crystal	case	method	remark	classical thermal barrier for electron capture from the 1D configuration-coordinate model, starting charge state -1 [eV]	Marcus electron-capture barrier, q = -1 [eV]
monoclinic hafnium oxide	substitutional Ba on the Hf site (Ba_Hf), net spin 1 μB at charge -1 and 0 μB at charge -2	r²SCAN	one charge is never the lowest (negative U); such barriers missed their lab check, and real ones can be far lower	0.78	1.51